## LiCoGe in P4/nmm
r²SCAN results
interband imaginary permittivity ε″ at 3 eV: 11
interband imaginary permittivity ε″ at 5 eV: 7.7

## Y2RuPtAl4 in Amm2, orthorhombic
r²SCAN results
Ru–Al nearest-neighbor distance: 2.55 Å
Pt–Al nearest-neighbor distance: 2.56 Å
Y–Ru nearest-neighbor distance: 2.82 Å
Y–Pt nearest-neighbor distance: 2.88 Å

## FePS in Pmn2_1, orthorhombic
r²SCAN results
CIE 1976 lightness: 72
a*: -2
b* value: -3
CIELAB chroma C*: 4

## CaCO3 in P-1, triclinic
r²SCAN + spin-orbit coupling results
spin splitting ΔEVB: 0.00 meV
spin-splitting coefficient αVB: 0.00 eV Å
conduction-band spin splitting: 0.00 meV
conduction band spin splitting parameter αc: 0.00 eV Å

## KYCrCl6 in C2/c
r²SCAN+U+rVV10 results
mean atomic volume: 29 Å³ per atom

## ZrNiAl in Pnma, orthorhombic
r²SCAN results
N(EF): 0.66 per eV per atom

## Ca8NiPd2 in Cm, monoclinic
r²SCAN results
mean atomic volume: 31 Å³ per atom

## Ca2Ag6In in P-3m1
r²SCAN results
nearest-neighbour Ag–Ag distance: 2.79 Å
Ag–In nearest-neighbor distance: 2.80 Å
Ca–Ag nearest-neighbor distance: 3.20 Å

## Cr2S2IBr in Pmm2, orthorhombic
r²SCAN+rVV10 results
ΔE_hull: 9 meV atom⁻¹
atomisation energy per atom: 3.73 eV/atom
mass density: 4.34 g/cm3
ΔEf with SOC: -0.959 eV/atom

## BaNiP2O7 in P-1, triclinic
HSE06 results
magnitude of the largest Ni magnetic moment within atomic spheres: 1.72 μ_B

## Sc3Ir2Si4 in C2/m, monoclinic
r²SCAN results
average partial charge on scandium by Bader partitioning: 1.58 e
average partial charge on iridium by Bader partitioning: -2.08 e
average partial charge on silicon by Bader partitioning: -0.14 e

## Y2AlSn2 in Immm, orthorhombic
r²SCAN results
Re(ε) at 633 nm: 2.7
imaginary part of the dielectric constant at a wavelength of 633 nm: 16